DFT results

RbKS in Pnma by DFT-r2SCAN -> magnetic moment per atom 0.0 μB/atom
Sr₆Ca₇H₂₆ in No. 12 by DFT-r2SCAN -> magnetic moment per atom 0.0 μB/atom